DFT results

Compound  Functional  Remark  Result
InAlP2(001)–Ti interface  r²SCAN  -  interfacial energy σ -1.53 J/m^2
Fm-3m CaF2(110) on Pn-3m Ag2O(110)  r2SCAN+rVV10 with HSE06 band edges  -  valence band lineup (CaF2 measured from Ag2O) -3.49 eV; conduction band lineup (CaF2 measured from Ag2O) 4.97 eV
WC-type TeZr  r²SCAN  -  magnetic moment 0.00 μ_B/atom
cubic K2Se(111)/cubic Si(100) heterojunction, lattice match 2  r2SCAN+rVV10 with HSE06 band edges  -  valence band lineup (K2Se measured from Si) -1.62 eV; conduction band lineup (K2Se measured from Si) 0.222 eV
cubic Ir(100)/tetragonal CaHCl(001), lattice match 2  r2SCAN+rVV10  this method failed a lab check: work of separation  work of interfacial separation 0.557 J/m^2
trigonal Co2AlSi2(01-11)/cubic CrN(100)  r2SCAN+rVV10  -  minimum distance across the interface d_min 1.81 Å; potential step due to the interface dipole 1.11 eV
film of hexagonal VB2(10-11) on rhombohedral CaPdF6(01-12)  r2SCAN+rVV10 with HSE06 band edges  this method failed a lab check: a barrier's change between two metals on one substrate  φBn 1.02 eV; φBp 3.41 eV
rhombohedral KHoS2(0001)/orthorhombic AgCuS(100)  r2SCAN+rVV10  -  work of interfacial separation 0.638 J/m^2; minimum distance across the interface d_min 2.48 Å; potential step due to the interface dipole -3.31 eV
hexagonal Zr5Ge3(10-10)/tetragonal SnO(001)  r2SCAN+rVV10  this method failed a lab check: work of separation  work of interfacial separation 1.41 J/m^2
film of hexagonal AuSn(0001) on trigonal BaMg2P2(0001), lattice match 2  r2SCAN+rVV10 with HSE06 band edges  this method failed a lab check: a barrier's change between two metals on one substrate  φBn 0.388 eV; φBp 1.37 eV
cubic InSb(100)/orthorhombic Ca2Ge(100), lattice match 2  r2SCAN+rVV10  -  work of interfacial separation 1.67 J/m^2; minimum distance across the interface d_min 2.67 Å; potential step due to the interface dipole 1.85 eV
P42/mnm MgF2(101) on P21/c Pb2O3(10-2)  r2SCAN+rVV10 with HSE06 band edges  -  valence band lineup (MgF2 measured from Pb2O3) -3.36 eV; conduction band lineup (MgF2 measured from Pb2O3) 4.28 eV